{"formula": "amorphous In-Zn oxide (In:Zn = 1:5)", "case": "H atom (neighbours Zn at 1.69 Å (which has 3 O), Zn at 1.76 Å (4 O); nearest O at 2.41 and 2.55 Å) at an O vacancy holding one H (charge 0; as H on metal; the missing O was bonded to 1 In and 2 Zn; nearest metals In at 1.7 Å, Zn at 2.2 Å, Zn at 2.5 Å, Zn at 2.6 Å and Zn at 3.1 Å)", "xc": "r2SCAN meta-GGA", "remark": "a learned potential made the glass; this form is never the stable one in HSE06", "net s spin on the atom (in its PAW sphere) [electrons]": 0.020}
{"formula": "bare Mo(110) slab", "case": "reaction [C4H9S]* + InMe3 → Me* + [C4H9S]InMe2* (InMe3 = trimethylindium) at a full inhibitor layer of butanethiol (bound by BuSH → C4H9S* + ½ H2; 5.9 per nm²), less one molecule per cell,, 1.54 nm² cell", "xc": "rev-vdW-DF2//r2SCAN+rVV10", "remark": "not checked against measurements; other bonds change too; the separated products may be too high", "reaction energy (from the separated reactants to the separated products) [eV]": 1.45}
{"formula": "interstitial Mo solute atom in amorphous Si:H with c_H = 10 at.%", "case": "charge 0, mean over cells' lowest sites", "xc": "r2SCAN meta-GGA", "remark": "not checked against measurements; a learned potential made the glass; the glass settled further in some cells", "solution energy (against bulk Mo) [eV]": 0.36, "solution energy (against a free Mo atom) [eV]": -5.25}
{"formula": "gas-phase reaction WF6 + Si(OH)2(OSiH3)2 → W(OSi(OH)(OSiH3)2)F5 + HF", "case": "second reactant: a molecular model of a geminal silanol; surface modeled: silica", "xc": "transition-state theory with Eckart tunneling on ωB97M-V//ωB97X-D3(BJ)", "remark": "not checked against measurements", "log10 of the rate constant in cm³ molecule⁻¹ s⁻¹ (100 °C, high-pressure limit)": -23.5, "log10 of the rate constant in cm³ molecule⁻¹ s⁻¹ (200 °C, high-pressure limit)": -21.9, "log10 of the rate constant in cm³ molecule⁻¹ s⁻¹ (300 °C, high-pressure limit)": -20.9, "log10 of the rate constant in cm³ molecule⁻¹ s⁻¹ (400 °C, high-pressure limit)": -20.1}
{"formula": "rearranged fluorinated β-Ga2O3(010) surface (terminal and bridging F) at an adsorbed HF coverage of 0.7 nm⁻²", "case": "removal of one surface atom as GaF3(g), 1.37 nm² cell", "xc": "HSE06//r2SCAN+rVV10", "remark": "not checked against measurements; a rebuilt layer, which a real surface needn't reach; an upper bound", "removal energy (at the easiest site found, with any ligands taken from the surface) [eV]": 3.16}
{"formula": "OH-terminated amorphous HfO2 (6.7 OH nm⁻²)", "case": "reaction O-H* + PH3 → O-PH2* + H2, 1.19 nm² cell, gas at 10 Pa", "xc": "transition-state theory on ωB97M-V//r2SCAN+rVV10", "remark": "r2SCAN+rVV10 missed its lab check on sticking probabilities; a lower path may exist; one patch of a glass that a learned potential made; with estimated vibrations", "Arrhenius activation energy of the reaction from the adsorbed state (250 °C) [eV]": 2.57, "log10 of the rate constant of the reaction from the adsorbed state in s⁻¹ (250 °C)": -13.2, "log10 of the reverse rate constant in s⁻¹ (250 °C)": -5.3, "log10 of the reaction probability per collision (250 °C)": -23.4}
{"formula": "gaseous MoI4", "case": "name: molybdenum tetraiodide", "xc": "binary-encounter-Bethe (BEB) theory on Hartree-Fock orbitals with an ωB97M-V threshold", "remark": "not checked against measurements; its ionization threshold is unsure; Hartree-Fock's electronic state may differ from DFT's", "total electron-impact ionization cross section at 10 eV [Å²]": 0.462, "total electron-impact ionization cross section at 12 eV [Å²]": 2.25, "total electron-impact ionization cross section at 15 eV [Å²]": 6.94, "total electron-impact ionization cross section at 20 eV [Å²]": 13.4, "total electron-impact ionization cross section at 30 eV [Å²]": 20.3, "total electron-impact ionization cross section at 50 eV [Å²]": 24.2}
{"formula": "methylated amorphous SiO2 with 2.8 Si-CH3/nm² and 1.4 OH/nm² (model of SiOCH)", "case": "reaction [C5H9N2]* + RuO4 → [C5H9N2]O2RuO2* at a full inhibitor layer of 1,3-dimethylimidazol-2-ylidene (bound by IMe + H* → C5H9N2*; 0.7 per nm²), 1.45 nm² cell", "xc": "rev-vdW-DF2//r2SCAN+rVV10", "remark": "not checked against measurements; a product has no bond to the surface, and might desorb; one patch of a glass that a learned potential made; the slab may have a lower form", "reaction energy (from the separated reactants to the adsorbed products) [eV]": -0.78}
{"formula": "In-Ga-O in the amorphous phase (In:Ga at. ratio 1:5)", "case": "H atom (neighbours Ga at 1.58 Å (which has 3 O), In at 2.10 Å (5 O); nearest O at 2.61 and 2.84 Å) at an O vacancy holding one H (charge 0; as H on metal; the missing O was bonded to 1 In and 2 Ga; nearest metals Ga at 1.8 Å, Ga at 2.0 Å, In at 2.1 Å, Ga at 3.6 Å and Ga at 3.6 Å)", "xc": "HSE06 on r2SCAN geometries", "remark": "a learned potential made the glass; it may ionize in a larger cell; this form is never the stable one in HSE06", "net s spin on the atom (in its PAW sphere) [electrons]": 0.016}
{"formula": "the reaction ScCp3(g) + 5/2 [AlI3]2(g) + 8 H2(g) → Al3Sc(s) + 2 AlCp(g) + CpH(g) + 15 HI(g)", "xc": "RPBE//rev-vdW-DF2", "remark": "this method missed its lab check, putting depositions too far uphill", "electronic reaction energy [eV]": 17.09, "reaction free energy with each gas at 1 bar (200 °C) [eV]": 11.66, "reaction free energy with each gas at 1 bar (300 °C) [eV]": 10.65, "reaction free energy with each gas at 1 bar (400 °C) [eV]": 9.66}
{"formula": "surface reaction Al(N(CH3)2)3(ads) + TaCl5(ads) → Al(N(CH3)2)3Cl(ads) + TaCl4(ads) on Al-terminated Al3Ta(110)", "xc": "optB88-vdW//rev-vdW-DF2", "remark": "this method puts whole depositions too far uphill; the program warned about an electronic state", "reaction energy (each species adsorbed separately) [eV]": -0.72}
{"formula": "aqueous oxidation of the Si-Si bond of SiH2(OH)-SiH2BH3⁻ (a cluster model of boron-doped silicon) by HO2⁻", "case": "3 further explicit waters, etchant at 1 mol/L, multistep oxidation", "xc": "B3LYP-D4/C-PCM", "remark": "this method missed its lab check; continuum solvation is poor at so high a charge", "Gibbs energy rise at 25 °C (between the two points that set ωB97M-V's barrier) [kJ/mol]": 50.3}